First-principles data

With r²SCAN, we obtain for the (10-10) IrSc6Sb2 surface (space group P-62m, #189) (outermost layer Sc, subsurface Sb) a workfunction of 3.28 eV.

Calculations on a random alloy of W0.641Te0.359S2 (space group R3m) with r2SCAN+rVV10 (remark: The cell didn't keep the structure that is given, since its atoms moved up to 0.9 Å from their sites, so its values are those of a distorted form) yield a V/N of 21.0 Å3/atom.